First-principles data

At the r2SCAN+D3(BJ) level, LuZn₂SbSO₅ [P1] shows a harmonic mean of the directional hole effective masses of 1.161 m₀.